DFT results

Formula; Functional; Remark; Unrelaxed work of adhesion [J/m²]; Interfacial spacing [Å]; Work function Φ of the contact [eV]; Vacuum level (VL) shift due to the added sheet [eV]
W(100)–single-layer SnS2 interface; r2SCAN+rVV10; the sheet didn't stay whole; 8.342; 1.387; 4.191; 1.641